Simulation summary

Calculations on Mg3Si4O10(OH)2 [P-1] with r2SCAN+rVV10 yield a density of 2.84 g/cm³, an energy above competing phases of -16 meV/atom and a cohesive energy of 5.87 eV/atom. In the lab, Mg3Si4O10(OH)2 (P-1) shows a density of 2.784 g/cm³ (talc, at STP).
With PBE, we obtain for HoAl3 [#194] a density of 5.24 g/cm³, an energy above competing phases of 3 meV/atom and a states at Fermi level of 0.38 per eV per atom. When HoAl3 (hexagonal) is measured, the density is 5.372 g/cm³ (X-ray density).
With r2SCAN, we obtain for Li2Si2O5 [#37] a density of 2.45 g/cm³, an energy above competing phases of -2 meV/atom and a cohesive energy of 5.80 eV/atom. Measurements on Li2Si2O5 (Ccc2) find a density of 2.454 g/cm³ (orthorhombic).
With r2SCAN+U, we obtain for CrVO4 [#13] a density of 4.81 g/cm³.
Calculations on Ag3FeCl6 [#146] with r2SCAN+U+rVV10 yield a density of 4.47 g/cm³ and an energy above competing phases of 13 meV/atom.
With r2SCAN+D4, we obtain for ZrNb2Br6 [#2] (no spin) a density of 5.22 g/cm³.
Calculations on TiF4 [#141] (no spin) with r2SCAN+rVV10 yield a density of 4.05 g/cm³ and a cohesive energy of 5.26 eV/atom. In experiments on TiF4 (Pnma), the density is 2.84 g/cm³ (powder, 283 K) and the cohesive energy is 5.06 eV per atom (heats of formation).
Calculations on Ce3Au3Sb4 [#220] with r2SCAN+rVV10 yield a density of 9.71 g/cm³, an energy above competing phases of 6 meV/atom and a cohesive energy of 4.54 eV/atom.
Calculations on KLaS2 [#166] with r2SCAN+rVV10 yield a density of 3.51 g/cm³ and a cohesive energy of 5.03 eV/atom.
Calculations on ZnSiAs2 [#33] with r2SCAN yield a density of 4.70 g/cm³, an energy above competing phases of 9 meV/atom and a cohesive energy of 3.24 eV/atom. As measured, ZnSiAs2 (chalcopyrite, I-42d) has a density of 4.715 g/cm³ (X-ray).
Calculations on Li5BO4 [#59] with r2SCAN+rVV10 yield a density of 2.31 g/cm³, an energy above competing phases of 47 meV/atom and a cohesive energy of 4.85 eV/atom.
With PBE, we obtain for Sc3NiC4 [#71] a density of 4.47 g/cm³, an energy above competing phases of -18 meV/atom, a cohesive energy of 6.51 eV/atom and a states at Fermi level of 0.27 per eV per atom.
With r2SCAN, we obtain for MgCu4In [#216] a density of 7.66 g/cm³, an energy above competing phases of -38 meV/atom, a cohesive energy of 3.40 eV/atom and a states at Fermi level of 0.43 per eV per atom.
With r2SCAN+rVV10, we obtain for Pb2MnNbO6 [I212121] a density of 8.08 g/cm³, an energy above competing phases of 64 meV/atom, a cohesive energy of 5.42 eV/atom and a states at Fermi level of 0.01 per eV per atom.
Calculations on AgCu3V4O12 [Im-3] with r2SCAN yield a density of 6.05 g/cm³, an energy above competing phases of 62 meV/atom, a cohesive energy of 5.22 eV/atom and a states at Fermi level of 0.25 per eV per atom.
Calculations on RbO3 [#4] with r2SCAN yield a density of 3.15 g/cm³, an energy above competing phases of 44 meV/atom and a cohesive energy of 2.98 eV/atom.
Calculations on Cs5GdSe4 [Pmmn] with PBE yield a density of 3.68 g/cm³, an energy above competing phases of 25 meV/atom and a cohesive energy of 3.10 eV/atom.
With r2SCAN+rVV10, we obtain for La2PtI2 [#166] a density of 6.86 g/cm³, a cohesive energy of 4.99 eV/atom and a states at Fermi level of 0.22 per eV per atom.
Calculations on rock-salt LaSb [Fm-3m] with r2SCAN+rVV10 yield a density of 6.21 g/cm³, an energy above competing phases of -270 meV/atom, a cohesive energy of 5.03 eV/atom and a states at Fermi level of 0.07 per eV per atom. In the lab, it shows a cohesive energy of 913 kJ/mol (heats of formation).
Calculations on MnSb2F12 [#148] with r2SCAN+U yield a density of 4.10 g/cm³.
With rev-vdW-DF2, we obtain for SiS2 [#14] a density of 2.24 g/cm³ and an energy above competing phases of -412 meV/atom. When SiS2 (Ibam) is measured, the density is 2020 kg/m³ (298 K).
With r2SCAN, we obtain for AgTiO3 [#204] a density of 6.25 g/cm³, an energy above competing phases of 62 meV/atom, a cohesive energy of 5.21 eV/atom and a states at Fermi level of 0.44 per eV per atom.
With r2SCAN+rVV10, we obtain for Li2HgSc2Te5 [#160] a density of 5.73 g/cm³ and a cohesive energy of 3.60 eV/atom.
Calculations on CsYHfO4 [#2] with r2SCAN yield a density of 5.66 g/cm³, an energy above competing phases of 44 meV/atom and a cohesive energy of 6.54 eV/atom.
Calculations on Ca2NiZnP2 [P-6m2] with PBE yield a density of 3.82 g/cm³, an energy above competing phases of 68 meV/atom, a cohesive energy of 3.61 eV/atom and a states at Fermi level of 0.42 per eV per atom.
Calculations on Ni2TaTe3 [P21/m] with r2SCAN+rVV10 yield a density of 8.28 g/cm³, an energy above competing phases of 2 meV/atom, a cohesive energy of 4.66 eV/atom and a states at Fermi level of 0.38 per eV per atom.
Calculations on BaPb2Bi [I4/mmm] with r2SCAN yield a density of 8.95 g/cm³, an energy above competing phases of 32 meV/atom, a cohesive energy of 3.01 eV/atom and a states at Fermi level of 0.40 per eV per atom.
With r2SCAN+rVV10, we obtain for PO2 [#8] a density of 2.81 g/cm³ and a cohesive energy of 5.06 eV/atom. Measurements on P2O4 (phase not stated) find a density of 2.54 g/cm³ (molecular formula P4O8).
Calculations on CeCu3Co4O12 [#204] with r2SCAN+U yield a density of 6.89 g/cm³, an energy above competing phases of 28 meV/atom and a states at Fermi level of 0.35 per eV per atom.
With r2SCAN+D4, we obtain for (PHF2)(PF3) [P1] a density of 2.14 g/cm³ and an energy above competing phases of 125 meV/atom.
With r2SCAN, we obtain for Sr5CdSn3 [P63/mcm] a density of 4.77 g/cm³, an energy above competing phases of 100 meV/atom, a cohesive energy of 2.82 eV/atom and a states at Fermi level of 0.85 per eV per atom.
With r2SCAN+rVV10, we obtain for ScSbSe3 [#62] a density of 5.11 g/cm³, an energy above competing phases of 5 meV/atom and a cohesive energy of 4.15 eV/atom.